Crystal & Symmetry & System & Method & (-/+) defect level above the top of the valence band [eV] & (-/+) defect level below the bottom of the conduction band [eV] \\
\hline
Sb2F7 & P21/m & interstitial H & HSE06 hybrid DFT & 3.15 & 2.20 \\